DFT results

With PBEsol ΔSCF on r2SCAN+rVV10 geometries, we obtain for a Cl atom (in BCl2; bonded to B, and to Mo of the surface) of reacted BCl3 (split into BCl2 (on Mo and O) and Cl (on Mo)) on O-covered Mo(110) (0.50 ML, threefold sites, 2×1) (adsorbed at a surface density of 0.89 × 10¹⁴ per cm²) (remark: its lab check passed, but had no case like this; other products may be lower) a Cl 2p3/2 BE (vs. E$_F$, one-point calibration to experiment) of 200.17 eV.